First-principles data

formula & symmetry & theory & m$_e$* [m0] \\
\hline
Al$_5$AsIn$_2$P$_2$Sb$_4$ & Cm, no. 8 & GGA-PBEsol & 0.10 \\